Relaxed structures from a DFT study of interstitial H near the interface of HfO2/SiO2 on Si(001)

They can include metastable forms and reference structures, such as a clean host or a free molecule. Learned potentials proposed many of the starting structures, and made any amorphous part.

A periodic cell (H5Hf33O130Si122, charge +1), relaxed in r2SCAN:
290
Lattice="10.8885 0 0 0 10.8885 0 1.0762 -0.3654 37.9438" pbc="T T T"
O 2.881 2.748 0.119
O 8.339 8.131 0.156
Si 9.483 9.286 0.246
Si 4.058 3.869 0.326
Si 1.617 1.76 0.439
Si 2.02 7.062 0.366
Si 4.114 9.402 0.404
Si 7.222 6.994 0.484
Si 7.513 1.821 0.566
Si 9.192 3.595 0.594
Si 0.258 8.163 1.531
Si 2.845 0.065 1.612
Si 8.497 0.036 1.693
Si 5.694 2.794 1.678
Si 3.039 5.486 1.726
Si 5.649 8.214 1.727
Si 8.323 5.405 1.786
Si 0.113 2.792 1.853
Si 4.283 1.389 2.984
Si 9.799 6.813 2.99
Si 1.542 9.546 2.993
Si 7.049 9.592 3.034
Si 1.572 4.18 3.075
Si 4.361 6.828 3.124
Si 9.793 1.312 3.182
Si 6.948 4.129 3.164
Si 5.646 0.04 4.383
Si 8.365 2.724 4.438
Si 2.938 2.756 4.377
Si 0.225 5.512 4.441
Si 2.927 8.208 4.382
Si 8.416 8.185 4.36
Si 0.266 -0.034 4.484
Si 5.658 5.489 4.533
Si 1.616 1.387 5.785
Si 6.995 1.38 5.779
Si 4.264 4.099 5.799
Si 9.747 4.108 5.775
Si 1.583 6.865 5.781
Si 7.072 6.857 5.802
Si 9.746 9.515 5.79
Si 4.298 9.559 5.763
Si 8.374 0.013 7.111
Si 0.226 2.744 7.132
Si 5.648 2.746 7.135
Si 2.922 5.488 7.133
Si 5.674 8.207 7.138
Si 2.962 0.034 7.157
Si 8.404 5.466 7.161
Si 0.217 8.177 7.16
Si 4.325 1.395 8.521
Si 9.728 1.376 8.476
Si 1.574 4.131 8.491
Si 7.01 4.099 8.497
Si 4.306 6.824 8.493
Si 9.756 6.824 8.535
Si 1.581 9.545 8.499
Si 7.039 9.563 8.504
Si 11.067 -0.006 9.831
Si 2.966 2.799 9.836
Si 5.703 0.04 9.868
Si 8.357 2.722 9.851
Si 5.659 5.46 9.863
Si 11.109 5.458 9.884
Si 2.96 8.194 9.857
Si 8.378 8.192 9.877
Si 1.573 1.394 11.075
Si 9.694 4.099 11.195
Si 1.594 6.834 11.22
Si 7 6.831 11.224
Si 4.363 9.55 11.199
Si 7.036 1.373 11.288
Si 4.327 4.118 11.275
Si 9.716 9.55 11.27
Si 2.976 0.099 12.405
Si 11.07 2.669 12.433
Si 2.973 5.526 12.607
Si 8.351 5.476 12.577
Si 5.689 8.195 12.634
Si 11.118 8.186 12.584
Si 8.337 -0.026 12.7
Si 5.686 2.74 12.661
Si 1.536 4.052 13.714
Si 1.678 9.619 13.751
Si 4.289 1.322 13.937
Si 9.796 1.337 13.929
Si 9.742 6.827 13.94
Si 7.024 4.134 14.028
Si 4.261 6.929 14.049
Si 7.008 9.496 14.161
Si 2.63 2.525 15.067
Si 10.947 5.193 15.08
Si 0.566 0.196 15.169
Si 8.739 2.983 15.187
Si 3.286 8.78 15.226
Si 5.858 5.775 15.31
Si 5.099 10.411 15.251
Si 8.243 7.858 15.464
O 1.576 1.4 15.625
O 9.854 4.094 15.695
O 7.063 6.776 15.779
H 0.851 5.819 16.163
O 3.062 3.347 16.405
O 8.177 2.202 16.513
O 11.201 10.254 16.57
H 5.373 -0.045 16.652
O 5.117 5.41 16.719
O 2.49 8.649 16.692
O 8.909 8.114 16.958
Si 1.284 9.362 17.534
Si 2.589 3.394 17.948
O 6.463 3.545 17.913
Si 7.856 2.723 18.006
O 10.026 5.922 17.988
O 1.062 3.98 18.077
Si 5.305 4.652 18.12
Si 9.786 7.513 18.189
O 11.223 8.254 18.238
O 9.214 3.482 18.515
O 2.684 1.908 18.561
O 3.818 4.225 18.642
Si 10.496 4.502 18.632
O 1.967 10.261 18.698
O 7.461 1.5 18.964
O 5.938 5.58 19.295
Si 2.069 0.77 19.506
O 9.003 7.739 19.631
O 0.568 1.293 19.88
O 6.673 10.072 19.977
Si 7.538 0.548 20.246
O 10.721 4.755 20.21
O 9.131 0.253 20.45
Si 6.372 5.183 20.802
O 2.93 0.594 20.864
Si 10.397 1.037 21.043
O 7.82 4.539 21.096
Si 9.191 7.989 21.222
Hf 5.996 8.793 21.285
O 5.275 4.146 21.438
O 6.36 6.653 21.517
O 7.075 1.214 21.64
O 10.347 8.961 21.604
O 3.247 5.755 21.666
Hf 9.715 4.469 21.806
O 10.03 2.417 21.899
O 4.148 8.231 21.919
O 7.84 8.558 22.047
O 9.323 6.581 22.087
O 1.545 7.7 22.146
O 2.829 3.147 22.167
Si 3.879 4.359 22.187
O 11.067 0.289 22.325
Si 3.005 7.179 22.372
O 5.401 10.265 22.562
Hf 3.13 1.038 22.768
O 11.282 4.815 23.146
Hf 0.69 9.236 23.116
Hf 7.568 6.623 23.318
O 2.583 9.961 23.289
Hf 6.567 0.847 23.515
O 4.889 1.953 23.57
O 1.586 1.817 23.748
O 6.456 4.997 23.826
Hf 10.428 1.545 23.933
O 3.833 4.586 23.852
O 8.398 1.979 24.007
O 8.848 4.86 23.953
O 3.329 7.189 24.052
O 5.871 7.598 24.054
Hf 4.439 9.178 24.101
Hf 1.835 3.83 24.166
Hf 10.418 6.033 24.719
O 11.453 7.828 24.655
O 10.62 10.608 24.725
O 8.713 7.445 24.782
O 6.208 10.14 24.881
Hf 7.498 3.603 25.002
Hf 5.026 5.916 24.983
O 3.71 0.344 25.062
O 10.982 3.072 25.256
O 6.563 1.664 25.543
O 1.363 5.478 25.47
Hf 4.528 2.206 25.702
O 2.7 3.018 25.911
O 5.581 4.01 25.942
Hf 2.145 7.313 25.997
O 3.7 8.769 26.012
O 6.683 6.273 26.333
O 3.749 6.013 26.518
O 8.594 9.761 26.515
O 9.772 5.988 26.602
Hf 6.818 -0.247 26.732
Hf 8.286 7.576 26.767
Hf 10.513 10.416 26.766
O 1.436 0.775 26.854
O 7.981 3.754 26.905
O 1.263 9.116 26.857
Hf 3.011 10.478 26.868
O 9.913 1.446 27.037
Hf 0.925 2.718 27.134
O 4.656 0.916 27.366
O 6.473 8.824 27.551
Hf 6.491 4.914 27.883
O 9.964 7.935 28.013
O 1.93 6.897 28.075
O 7.24 1.123 28.191
O 10.376 3.9 28.206
O 2.21 3.8 28.338
Hf 8.851 2.493 28.352
O 4.881 3.662 28.459
Hf 3.364 5.473 28.493
O 8.012 6.159 28.55
Hf 9.945 5.854 28.732
O 5.21 6.386 28.85
O 2.761 9.699 28.827
O 10.593 10.322 28.876
Hf 0.823 8.507 28.96
Hf 5.568 1.874 29.181
O 0.941 1.842 29.379
O 7.275 3.452 29.404
Hf 5.748 8.327 29.371
O 5.369 10.478 29.664
O 3.725 1.497 29.959
O 11.056 6.944 30.114
Hf 2.356 2.971 30.202
O 9.27 1.877 30.257
O 2.966 5.072 30.413
O 7.363 8.232 30.358
Hf 3.555 10.328 30.483
Hf 10.863 0.491 30.556
O 9.515 4.67 30.73
O 4.367 8.459 30.874
O 0.971 9.374 30.88
O 5.81 2.583 31.255
Hf 7.93 3.253 31.37
O 1.031 3.707 31.625
O 1.967 0.839 31.656
Si 10.55 4.511 31.948
Si 7.696 8.425 31.925
O 7.086 4.93 32.073
Hf 11.156 7.884 32.126
O 3.415 3.314 32.175
O 9.165 7.887 32.184
O 9.861 0.093 32.27
O 2.384 7.218 32.259
O 7.419 9.967 32.326
Si 4.861 2.777 32.537
Hf 2.45 5.193 32.456
O 7.758 1.7 32.595
O 11.211 5.822 32.616
O 6.495 7.596 32.742
O 3.355 9.885 32.757
Si 8.393 0.257 32.917
O 4.745 5.926 32.929
Hf 4.082 7.902 32.942
Si 2.686 0.428 33.034
O 4.339 1.179 33.012
O 9.749 3.588 33.051
Si 6.397 5.942 33.093
H 5.022 0.606 33.399
O 5.452 3.422 33.89
O 11.213 8.749 33.908
O 1.958 0.779 34.374
O 2.449 5.214 34.41
O 8.237 0.091 34.539
O 7.208 5.858 34.498
Si 9.975 3.453 34.72
O 3.44 7.62 34.796
O 11.505 2.889 35.043
O 8.766 2.533 35.232
O 9.278 7.487 35.21
O 3.487 2.586 35.322
O 9.652 4.933 35.258
Si 10.771 8.166 35.349
O 6.16 1.58 35.437
Si 5.109 2.858 35.416
Si 2.458 6.467 35.439
Si 1.957 2 35.476
Si 8.505 6.085 35.469
Si 7.79 1.27 35.553
O 11.84 7.005 35.697
O 10.824 9.246 36.585
O 5.482 3.824 36.655
O 1.869 1.311 36.927
O 2.88 5.9 36.897
O 7.882 6.015 36.96
O 8.097 0.834 37.057
H 5.831 9.611 37.131
H 10.742 3.644 37.199
O 4.109 7.901 37.859

A periodic cell (H5Hf33O130Si122, net moment 1 μB), relaxed in r2SCAN:
290
Lattice="10.8885 0 0 0 10.8885 0 1.0762 -0.3654 37.9438" pbc="T T T"
O 2.843 2.732 0.21
Si 4.042 3.829 0.23
O 8.313 8.092 0.231
Si 9.459 9.245 0.231
Si 1.554 1.742 0.325
Si 2.012 7.024 0.335
Si 4.106 9.379 0.381
Si 7.535 1.782 0.518
Si 7.203 6.932 0.459
Si 9.203 3.568 0.555
Si 0.25 8.127 1.527
Si 2.813 0.053 1.564
Si 5.688 2.756 1.623
Si 8.491 0.006 1.7
Si 3.044 5.444 1.696
Si 5.636 8.177 1.715
Si 0.099 2.747 1.836
Si 8.322 5.355 1.778
Si 4.271 1.358 2.932
Si 1.569 4.139 3.033
Si 9.791 6.775 2.97
Si 1.538 9.524 2.964
Si 7.038 9.554 3.015
Si 6.933 4.08 3.132
Si 4.345 6.792 3.101
Si 9.786 1.283 3.177
Si 5.631 0.013 4.36
Si 2.937 2.721 4.355
Si 8.352 2.691 4.435
Si 0.222 5.47 4.422
Si 8.409 8.15 4.353
Si 2.915 8.181 4.37
Si 5.65 5.45 4.512
Si 0.264 10.821 4.475
Si 4.29 9.531 5.744
Si 6.98 1.345 5.765
Si 1.612 1.359 5.768
Si 4.256 4.067 5.781
Si 9.74 4.078 5.759
Si 1.572 6.831 5.761
Si 7.061 6.82 5.784
Si 9.74 9.484 5.776
Si 8.365 -0.019 7.106
Si 0.22 2.714 7.124
Si 5.639 2.716 7.13
Si 2.915 5.458 7.124
Si 5.666 8.177 7.127
Si 2.956 0.006 7.15
Si 8.397 5.437 7.155
Si 0.209 8.145 7.154
Si 9.719 1.349 8.466
Si 4.316 1.368 8.515
Si 1.565 4.103 8.483
Si 7.002 4.07 8.488
Si 4.298 6.797 8.482
Si 9.746 6.796 8.528
Si 1.574 9.517 8.488
Si 7.03 9.532 8.496
Si 11.06 -0.033 9.828
Si 2.957 2.773 9.838
Si 5.696 0.014 9.867
Si 8.351 2.696 9.851
Si 5.652 5.435 9.861
Si 11.101 5.432 9.883
Si 2.954 8.17 9.855
Si 8.37 8.164 9.88
Si 1.563 1.369 11.074
Si 9.685 4.075 11.196
Si 1.588 6.811 11.215
Si 6.991 6.804 11.226
Si 4.356 9.526 11.197
Si 7.028 1.348 11.287
Si 4.32 4.095 11.274
Si 9.708 9.526 11.266
Si 2.969 0.077 12.412
Si 11.062 2.646 12.441
Si 8.341 5.449 12.589
Si 2.967 5.507 12.611
Si 5.682 8.173 12.639
Si 11.113 8.163 12.585
Si 8.331 -0.049 12.701
Si 5.681 2.72 12.666
Si 1.529 4.036 13.714
Si 1.67 9.597 13.752
Si 4.28 1.306 13.942
Si 9.785 1.315 13.934
Si 9.736 6.807 13.941
Si 7.012 4.11 14.043
Si 4.252 6.915 14.054
Si 7.004 9.473 14.162
Si 2.623 2.518 15.082
Si 10.942 5.176 15.089
Si 0.557 0.174 15.178
Si 8.727 2.953 15.211
Si 3.277 8.77 15.24
Si 5.845 5.76 15.33
Si 5.099 10.397 15.254
Si 8.248 7.84 15.478
O 1.567 1.384 15.605
O 9.847 4.072 15.673
O 7.064 6.756 15.759
H 0.849 5.803 16.165
O 3.042 3.343 16.41
O 8.182 2.174 16.531
O 11.2 10.237 16.569
H 5.381 -0.058 16.651
O 5.094 5.425 16.729
O 2.49 8.653 16.698
O 8.915 8.102 16.953
Si 1.285 9.362 17.561
O 6.477 3.573 17.849
Si 7.85 2.727 18.027
Si 2.581 3.391 17.971
O 10.022 5.917 17.976
O 1.06 3.991 18.078
Si 5.312 4.66 18.137
Si 9.783 7.506 18.212
O 11.227 8.239 18.227
O 9.22 3.481 18.497
O 2.669 1.899 18.556
O 3.825 4.213 18.638
Si 10.493 4.508 18.664
O 1.963 10.273 18.703
O 7.408 1.53 18.985
O 5.954 5.582 19.294
Si 2.064 0.777 19.543
O 9.001 7.757 19.627
O 11.45 1.298 19.889
O 6.651 10.092 19.997
O 10.719 4.775 20.223
Si 7.519 0.563 20.271
O 9.123 0.293 20.415
Si 6.395 5.221 20.82
O 2.935 0.609 20.88
Si 10.379 1.062 21.058
O 7.836 4.551 21.067
Si 9.199 8.025 21.229
O 5.286 4.193 21.442
Hf 5.984 8.839 21.359
O 6.399 6.699 21.503
O 10.382 8.981 21.559
O 7.08 1.229 21.662
O 3.246 5.787 21.665
O 4.126 8.254 21.791
O 10.027 2.451 21.889
Hf 9.715 4.495 21.85
O 9.321 6.612 22.074
O 7.87 8.612 22.061
O 2.865 3.17 22.172
Si 3.891 4.403 22.202
O 1.541 7.72 22.16
O 11.021 0.306 22.337
Si 3.015 7.226 22.358
O 5.352 10.33 22.599
Hf 3.165 1.06 22.803
O 11.296 4.842 23.142
Hf 0.69 9.264 23.127
Hf 7.591 6.689 23.345
O 2.583 9.982 23.292
Hf 6.58 0.884 23.558
O 4.906 1.999 23.599
O 1.593 1.835 23.723
O 6.477 5.059 23.815
O 3.84 4.649 23.853
O 8.865 4.9 23.944
Hf 10.437 1.568 23.969
O 8.412 2.019 24.005
O 3.362 7.272 24.034
O 5.879 7.676 24.01
Hf 1.85 3.855 24.175
Hf 4.427 9.257 24.179
Hf 10.436 6.066 24.74
O 11.462 7.866 24.667
O 10.642 10.629 24.73
O 8.738 7.49 24.795
O 6.245 10.18 24.896
Hf 7.5 3.645 25.017
Hf 5.046 5.969 24.982
O 3.735 0.351 25.07
O 11.007 3.104 25.252
O 1.388 5.516 25.458
O 6.588 1.709 25.551
Hf 4.545 2.227 25.737
O 2.722 3.036 25.887
O 5.586 4.047 25.92
Hf 2.161 7.351 26.017
O 3.729 8.805 26.07
O 6.7 6.314 26.319
O 3.76 6.057 26.495
O 8.618 9.792 26.529
O 9.795 6.026 26.607
Hf 6.84 -0.213 26.766
O 1.474 0.803 26.844
Hf 8.305 7.619 26.801
Hf 10.536 10.453 26.793
O 7.998 3.794 26.902
O 1.297 9.152 26.883
O 9.928 1.483 27.019
Hf 3.027 10.495 26.976
Hf 0.944 2.74 27.162
O 4.708 0.916 27.359
O 6.494 8.864 27.569
Hf 6.516 4.954 27.903
O 9.981 7.966 28.03
O 1.955 6.939 28.063
O 7.282 1.164 28.19
O 10.394 3.946 28.19
O 2.252 3.823 28.295
Hf 8.886 2.527 28.383
O 4.914 3.713 28.459
Hf 3.391 5.508 28.491
O 8.03 6.207 28.546
Hf 9.961 5.877 28.756
O 5.221 6.441 28.843
O 2.773 9.786 28.933
O 10.633 10.362 28.855
Hf 0.844 8.539 28.988
Hf 5.605 1.895 29.204
O 0.908 1.909 29.316
O 7.319 3.514 29.397
Hf 5.73 8.399 29.404
O 5.422 10.552 29.702
O 3.716 1.559 29.871
O 11.081 6.94 30.108
Hf 2.345 3.01 30.176
O 9.271 1.905 30.276
O 2.847 5.178 30.356
O 7.347 8.213 30.367
Hf 10.908 0.506 30.581
Hf 3.616 10.462 30.631
O 9.55 4.682 30.738
O 4.4 8.525 30.923
O 11.738 9.362 30.886
O 5.905 2.477 31.213
Hf 7.94 3.256 31.402
O 1.883 0.844 31.572
O 1.08 3.704 31.659
Si 7.689 8.408 31.934
O 3.604 3.459 31.954
Si 10.595 4.511 31.953
O 7.039 4.929 32.081
Hf 11.136 7.859 32.124
O 9.146 7.832 32.191
O 9.885 0.101 32.265
O 2.369 7.234 32.262
O 7.459 9.962 32.296
Si 4.84 2.568 32.453
Hf 2.567 5.204 32.451
O 11.232 5.818 32.635
O 4.251 1.073 32.717
O 7.82 1.715 32.653
O 3.153 9.907 32.688
O 6.495 7.605 32.774
Si 8.415 0.246 32.902
O 4.69 5.983 32.949
O 9.752 3.579 33.031
Hf 3.978 8.056 32.966
Si 2.628 0.628 33.087
Si 6.339 5.957 33.084
H 2.262 2.142 33.487
O 5.417 3.237 33.83
O 11.163 8.679 33.93
O 2.413 5.171 34.423
O 8.302 0.026 34.531
O 7.163 5.817 34.504
O 1.983 0.281 34.565
Si 9.979 3.375 34.684
O 3.378 7.614 34.836
O 11.448 2.722 35.022
O 8.75 2.501 35.247
Si 1.961 1.778 35.263
Si 5.115 2.687 35.342
O 9.639 4.859 35.257
O 9.243 7.42 35.266
O 3.541 2.328 35.404
Si 8.481 6.001 35.439
Si 2.419 6.433 35.424
Si 10.738 8.1 35.35
Si 7.83 1.197 35.528
O 6.218 1.485 35.519
O 11.806 6.958 35.77
O 5.445 3.727 36.584
O 10.772 9.196 36.596
O 1.794 1.33 36.882
O 2.865 5.858 36.897
O 8.185 0.739 37.041
O 7.877 5.932 36.964
H 5.838 9.576 37.117
H 10.791 3.639 37.186
O 4.105 7.868 37.88

A periodic cell (H5Hf33O130Si122, charge -1), relaxed in r2SCAN:
290
Lattice="10.8885 0 0 0 10.8885 0 1.0762 -0.3654 37.9438" pbc="T T T"
O 3.054 8.355 0.016
O 2.869 2.787 0.161
Si 4.051 3.91 0.249
O 8.356 8.172 0.195
Si 9.485 9.344 0.216
Si 1.621 1.767 0.403
Si 2.04 7.149 0.442
Si 7.536 1.872 0.54
Si 7.252 7.013 0.472
Si 4.158 9.477 0.452
Si 9.213 3.651 0.602
Si 0.255 8.239 1.55
Si 2.864 0.126 1.639
Si 5.698 2.849 1.634
Si 8.507 0.085 1.686
Si 3.067 5.516 1.722
Si 5.683 8.24 1.734
Si 0.131 2.814 1.836
Si 8.341 5.445 1.81
Si 4.308 1.452 2.983
Si 9.814 6.863 3.001
Si 1.556 9.599 3.009
Si 7.072 9.629 3.035
Si 1.59 4.207 3.061
Si 4.381 6.857 3.126
Si 9.806 1.351 3.179
Si 6.947 4.161 3.155
Si 5.659 0.078 4.377
Si 2.953 2.797 4.381
Si 8.369 2.756 4.432
Si 0.242 5.541 4.433
Si 2.938 8.239 4.382
Si 8.43 8.225 4.373
Si 0.275 0.011 4.495
Si 5.671 5.52 4.54
Si 1.627 1.428 5.791
Si 7.005 1.411 5.781
Si 4.272 4.136 5.809
Si 9.754 4.142 5.769
Si 1.593 6.893 5.781
Si 7.082 6.89 5.808
Si 4.308 9.594 5.759
Si 9.759 9.553 5.8
Si 8.379 0.044 7.12
Si 0.229 2.777 7.134
Si 5.654 2.774 7.139
Si 2.927 5.519 7.142
Si 5.678 8.238 7.14
Si 2.967 0.063 7.159
Si 8.411 5.495 7.163
Si 0.225 8.204 7.164
Si 4.329 1.422 8.526
Si 9.732 1.406 8.483
Si 7.015 4.126 8.501
Si 1.575 4.16 8.497
Si 4.31 6.855 8.5
Si 9.761 6.85 8.54
Si 1.587 9.571 8.504
Si 7.042 9.591 8.509
Si 11.068 0.017 9.837
Si 2.965 2.822 9.842
Si 5.702 0.063 9.875
Si 8.357 2.746 9.86
Si 5.659 5.484 9.87
Si 11.107 5.481 9.892
Si 2.96 8.219 9.867
Si 8.378 8.214 9.883
Si 1.572 1.417 11.083
Si 9.691 4.12 11.206
Si 1.592 6.855 11.228
Si 7 6.852 11.234
Si 4.363 9.573 11.209
Si 7.033 1.394 11.296
Si 4.324 4.14 11.282
Si 9.713 9.57 11.276
Si 2.972 0.119 12.415
Si 11.065 2.687 12.444
Si 2.966 5.543 12.617
Si 8.344 5.491 12.59
Si 5.683 8.212 12.644
Si 11.111 8.201 12.591
Si 8.33 -0.01 12.706
Si 5.679 2.758 12.671
Si 1.529 4.069 13.729
Si 1.672 9.635 13.754
Si 9.786 1.351 13.936
Si 4.28 1.341 13.952
Si 7.014 4.148 14.043
Si 9.735 6.841 13.952
Si 4.254 6.946 14.059
Si 7.001 9.51 14.172
Si 2.615 2.537 15.086
Si 10.936 5.204 15.098
Si 0.551 0.199 15.175
Si 8.723 2.986 15.204
Si 3.272 8.795 15.238
Si 5.839 5.784 15.33
Si 5.09 10.425 15.262
Si 8.233 7.867 15.477
O 1.561 1.404 15.62
O 9.841 4.1 15.69
O 7.047 6.789 15.776
H 0.84 5.828 16.18
O 3.03 3.349 16.427
O 8.16 2.194 16.517
O 11.181 10.252 16.564
H 5.367 -0.03 16.662
O 5.093 5.423 16.73
O 2.468 8.656 16.691
O 8.899 8.116 16.96
Si 1.261 9.367 17.548
O 6.434 3.541 17.873
Si 7.823 2.715 18.018
Si 2.556 3.392 17.978
O 10.007 5.919 17.985
O 1.031 3.984 18.087
Si 5.285 4.65 18.133
Si 9.762 7.508 18.209
O 11.202 8.25 18.232
O 9.184 3.481 18.499
O 2.65 1.906 18.581
O 3.794 4.226 18.645
Si 10.463 4.502 18.663
O 1.947 10.272 18.693
O 7.407 1.496 18.965
O 5.93 5.564 19.299
Si 2.045 0.766 19.544
O 8.963 7.735 19.625
O 11.429 1.277 19.899
O 6.636 10.055 19.969
O 10.681 4.752 20.228
Si 7.502 0.529 20.251
O 9.103 0.255 20.41
Si 6.356 5.173 20.821
O 2.915 0.571 20.879
Si 10.355 1.026 21.061
O 7.794 4.502 21.075
Si 9.151 7.977 21.228
Hf 5.96 8.791 21.315
O 5.246 4.143 21.436
O 6.353 6.649 21.514
O 7.051 1.186 21.643
O 10.333 8.931 21.564
O 3.217 5.734 21.663
Hf 9.678 4.449 21.85
O 9.995 2.409 21.898
O 4.11 8.206 21.867
O 9.262 6.565 22.07
O 1.511 7.674 22.136
O 7.819 8.571 22.055
O 2.818 3.122 22.172
Si 3.854 4.346 22.206
O 10.991 0.257 22.334
Si 2.973 7.163 22.367
O 5.351 10.262 22.566
Hf 3.117 1.012 22.809
O 11.257 4.81 23.138
Hf 11.531 9.207 23.122
O 2.532 9.927 23.274
Hf 7.539 6.624 23.352
Hf 6.549 0.827 23.539
O 4.884 1.953 23.567
O 1.54 1.783 23.717
O 6.425 4.993 23.827
O 3.801 4.583 23.858
O 8.819 4.844 23.94
Hf 10.39 1.5 23.985
O 8.368 1.966 23.991
O 3.307 7.188 24.039
O 5.836 7.597 24.045
Hf 4.393 9.177 24.118
Hf 1.795 3.801 24.172
O 11.418 7.787 24.644
O 10.542 10.534 24.702
Hf 10.388 5.997 24.756
O 8.692 7.421 24.798
O 6.181 10.123 24.88
O 3.699 0.313 25
Hf 7.452 3.586 25.007
Hf 4.992 5.904 25.008
O 10.955 3.062 25.235
O 6.548 1.649 25.537
O 1.35 5.454 25.464
Hf 4.509 2.172 25.706
O 2.684 2.965 25.874
O 5.535 3.983 25.946
Hf 2.115 7.293 26.006
O 3.663 8.765 26.008
O 6.647 6.241 26.329
O 3.722 6.018 26.533
O 8.531 9.746 26.508
O 1.376 0.722 26.649
O 9.755 5.959 26.625
Hf 8.248 7.564 26.8
O 1.22 9.089 26.84
Hf 10.457 10.379 26.776
Hf 6.744 10.596 26.764
O 7.951 3.757 26.886
Hf 2.943 10.458 26.87
O 9.866 1.418 26.968
Hf 0.934 2.669 27.16
O 4.636 0.855 27.319
O 6.455 8.761 27.56
Hf 6.444 4.893 27.915
O 9.908 7.948 27.998
O 1.901 6.919 28.062
O 7.219 1.098 28.167
O 2.218 3.841 28.247
O 10.361 3.865 28.193
Hf 8.829 2.469 28.31
O 4.855 3.64 28.522
Hf 3.308 5.52 28.558
O 7.972 6.152 28.552
Hf 9.905 5.808 28.766
O 2.728 9.697 28.809
O 5.189 6.367 28.884
O 10.591 10.337 28.872
Hf 11.669 8.517 28.959
O 1.09 1.714 29.089
Hf 5.569 1.833 29.21
O 7.281 3.456 29.377
Hf 5.778 8.317 29.429
O 5.373 10.419 29.631
O 3.73 1.435 29.891
Hf 2.373 2.977 30.109
O 11.019 6.933 30.068
O 9.286 1.857 30.183
O 2.705 5.11 30.4
O 7.424 8.241 30.37
Hf 10.932 0.601 30.53
Hf 3.531 10.307 30.492
O 9.487 4.664 30.743
O 4.375 8.43 30.892
O 0.983 9.303 30.864
O 11.592 3.206 31.146
O 5.907 2.395 31.226
Hf 7.94 3.254 31.358
O 1.972 0.807 31.564
Si 10.662 4.315 31.838
O 3.631 3.415 31.861
Si 7.803 8.389 31.938
O 7.05 4.889 32.084
Hf 11.249 7.763 32.085
O 9.972 0.155 32.249
O 9.239 7.765 32.188
O 7.592 9.936 32.344
O 11.406 5.634 32.387
O 2.405 7.2 32.384
Si 4.856 2.577 32.462
O 7.878 1.719 32.605
Hf 2.631 5.083 32.622
O 6.582 7.585 32.741
O 3.242 9.85 32.696
Si 8.507 0.274 32.911
O 4.228 1.158 32.924
Si 2.737 0.478 32.979
O 4.785 5.973 33.02
Hf 4.059 7.963 32.987
O 9.828 3.563 33.054
Si 6.43 5.951 33.102
H 1.653 3.642 33.22
O 5.408 3.324 33.811
O 11.208 8.698 33.871
O 1.908 0.774 34.303
O 8.351 0.138 34.547
O 7.262 5.836 34.504
O 2.594 5.356 34.557
Si 10.015 3.459 34.705
O 3.501 7.789 34.906
O 8.742 2.626 35.246
O 11.448 2.819 35.216
O 9.732 4.958 35.248
O 3.483 2.537 35.347
Si 5.104 2.805 35.34
O 9.302 7.5 35.258
Si 10.789 8.2 35.331
Si 1.949 1.948 35.431
Si 7.832 1.311 35.527
O 6.207 1.591 35.49
Si 8.56 6.076 35.456
Si 2.531 6.62 35.518
O 11.894 7.114 35.794
O 5.441 3.821 36.587
O 10.792 9.311 36.568
O 1.912 1.238 36.907
O 8.171 0.865 37.043
O 2.913 6.013 36.985
O 7.942 6 36.969
H 10.772 3.758 37.237
H 5.873 9.682 37.18
